Relaxed structures from a DFT study of the reaction Cl* → Cl(g) (desorption of a radical) at a surface As adatom on otherwise clean InAs(111)B-2×2

They can include metastable forms and reference structures, such as a clean host or a free molecule. Learned potentials proposed many of the starting structures, and made any amorphous part.

A slab (As48ClH18In36, net moment 1 μB), relaxed in r2SCAN+rVV10 with the first 45 atoms held:
103
Lattice="14.8993 0 0 7.4496 12.9031 0 0 0 27.5" pbc="T T F"
H 3.526 0.086 6
H 5.761 1.204 6
H 13.061 3.011 6
H 10.976 4.388 6
H 13.211 5.505 6
H 5.611 7.312 6
H 18.425 8.689 6
H 5.761 9.806 6
H 13.061 11.613 6
As 4.966 0 6.51
As 12.416 4.301 6.51
As 4.966 8.602 6.51
H 12.416 0 7.4
H 1.242 2.151 7.4
H 8.691 2.151 7.4
H 4.966 4.301 7.4
H 8.691 6.452 7.4
H 16.141 6.452 7.4
H 12.416 8.602 7.4
H 8.691 10.753 7.4
H 16.141 10.753 7.4
In 4.966 0 9.15
In 12.416 0 9.15
In 1.242 2.151 9.15
In 8.691 2.151 9.15
In 4.966 4.301 9.15
In 12.416 4.301 9.15
In 8.691 6.452 9.15
In 16.141 6.452 9.15
In 4.966 8.602 9.15
In 12.416 8.602 9.15
In 8.691 10.753 9.15
In 16.141 10.753 9.15
As 0 0 10.028
As 7.45 0 10.028
As 3.725 2.151 10.028
As 11.175 2.151 10.028
As 7.45 4.301 10.028
As 14.899 4.301 10.028
As 3.725 6.452 10.028
As 11.175 6.452 10.028
As 7.45 8.602 10.028
As 14.899 8.602 10.028
As 11.175 10.753 10.028
As 18.624 10.753 10.028
In 14.798 0.009 12.631
In 7.379 4.303 12.633
In 14.815 8.61 12.623
In 7.431 0.001 12.703
In 11.233 2.116 12.663
In 3.781 2.201 12.654
In 14.882 4.298 12.705
In 3.803 6.396 12.661
In 11.227 6.478 12.664
In 7.427 8.603 12.705
In 11.244 10.714 12.652
In 18.696 10.792 12.653
As 2.468 0.002 13.177
As 17.382 8.594 13.177
As 9.923 4.293 13.287
As 6.215 2.157 13.644
As 2.489 4.301 13.606
As 13.674 6.462 13.636
As 9.943 8.608 13.569
As 17.394 12.895 13.576
As 13.663 2.156 13.685
As 6.235 6.445 13.683
As 6.224 10.757 13.667
As 13.674 10.752 13.662
In 17.384 8.583 15.711
In 9.913 12.899 15.711
In 9.896 4.238 15.847
In 10.149 8.621 16.247
In 6.069 2.308 16.32
In 2.693 4.3 16.301
In 13.562 6.648 16.298
In 13.548 10.564 16.337
In 20.999 10.935 16.346
In 17.587 12.86 16.265
In 13.553 1.965 16.373
In 6.099 6.271 16.371
As 1.307 2.038 16.894
As 8.684 2.129 16.864
As 12.313 4.336 16.917
As 8.774 6.387 16.9
As 16.205 6.553 16.883
As 19.731 8.602 16.899
As 16.202 10.616 16.874
As 8.749 10.859 16.881
As 12.264 12.887 16.882
As 4.952 4.281 17.612
As 12.392 8.593 17.59
As 19.828 12.893 17.61
As 16.654 9.84 19.15
As 1.765 1.236 19.162
As 11.607 4.709 19.227
As 9.446 5.982 19.215
As 16.657 7.345 19.154
As 18.812 8.597 19.166
As 9.21 11.643 19.154
As 11.369 12.888 19.156
As 9.449 3.513 19.371
Cl 9.368 3.376 21.6

A slab (As48ClH18In36, net moment 1 μB), relaxed in r2SCAN+rVV10 with the first 45 atoms held:
103
Lattice="14.8993 0 0 7.4496 12.9031 0 0 0 27.5" pbc="T T F"
H 3.526 0.086 6
H 5.761 1.204 6
H 13.061 3.011 6
H 10.976 4.388 6
H 13.211 5.505 6
H 5.611 7.312 6
H 18.425 8.689 6
H 5.761 9.806 6
H 13.061 11.613 6
As 4.966 0 6.51
As 12.416 4.301 6.51
As 4.966 8.602 6.51
H 12.416 0 7.4
H 1.242 2.151 7.4
H 8.691 2.151 7.4
H 4.966 4.301 7.4
H 8.691 6.452 7.4
H 16.141 6.452 7.4
H 12.416 8.602 7.4
H 8.691 10.753 7.4
H 16.141 10.753 7.4
In 4.966 0 9.15
In 12.416 0 9.15
In 1.242 2.151 9.15
In 8.691 2.151 9.15
In 4.966 4.301 9.15
In 12.416 4.301 9.15
In 8.691 6.452 9.15
In 16.141 6.452 9.15
In 4.966 8.602 9.15
In 12.416 8.602 9.15
In 8.691 10.753 9.15
In 16.141 10.753 9.15
As 0 0 10.028
As 7.45 0 10.028
As 3.725 2.151 10.028
As 11.175 2.151 10.028
As 7.45 4.301 10.028
As 14.899 4.301 10.028
As 3.725 6.452 10.028
As 11.175 6.452 10.028
As 7.45 8.602 10.028
As 14.899 8.602 10.028
As 11.175 10.753 10.028
As 18.624 10.753 10.028
In 14.799 0.009 12.631
In 7.377 4.304 12.632
In 14.815 8.609 12.623
In 7.431 0.001 12.702
In 11.235 2.115 12.662
In 3.781 2.201 12.655
In 14.883 4.299 12.706
In 3.803 6.397 12.661
In 11.228 6.48 12.664
In 7.427 8.604 12.705
In 11.245 10.714 12.652
In 18.697 10.791 12.653
As 2.468 0.002 13.178
As 17.382 8.594 13.178
As 9.922 4.292 13.279
As 6.216 2.157 13.643
As 2.49 4.302 13.608
As 13.674 6.461 13.637
As 9.944 8.608 13.57
As 17.394 12.895 13.575
As 13.664 2.156 13.685
As 6.234 6.446 13.683
As 6.224 10.758 13.669
As 13.674 10.751 13.662
In 17.385 8.584 15.712
In 9.913 12.901 15.712
In 9.899 4.242 15.838
In 10.151 8.624 16.247
In 6.067 2.311 16.319
In 2.696 4.301 16.304
In 13.564 6.65 16.3
In 13.549 10.565 16.338
In 21.001 10.936 16.347
In 17.591 12.859 16.265
In 13.556 1.966 16.373
In 6.098 6.273 16.37
As 1.31 2.039 16.897
As 8.686 2.132 16.855
As 12.313 4.336 16.915
As 8.774 6.389 16.894
As 16.207 6.555 16.885
As 19.731 8.604 16.901
As 16.202 10.618 16.876
As 8.751 10.86 16.883
As 12.265 12.887 16.883
As 4.955 4.284 17.616
As 12.393 8.594 17.592
As 19.83 12.895 17.611
As 1.769 1.237 19.165
As 11.597 4.699 19.223
As 9.438 5.973 19.209
As 16.657 7.349 19.157
As 18.812 8.6 19.169
As 16.654 9.844 19.153
As 9.214 11.644 19.155
As 11.372 12.889 19.159
As 9.437 3.503 19.35
Cl 9.326 3.342 21.577
